monoclinic Ga1 In1 O4 Zn1 [P2/m, No. 10], hafnium–lithium defect pair (Hf$_{\mathrm{In}}$–Li$_{\mathrm{Zn}}$), chemically ordered cations, lowest-energy relaxed structure in each charge state by HSE06 (remark: not checked against measurements) → relaxation volume (charge state +1, electron reservoir at the VBM) -0.9 Å³, charge-state +1 relaxation volume, Fermi level pinned to the conduction band edge 2.8 Å³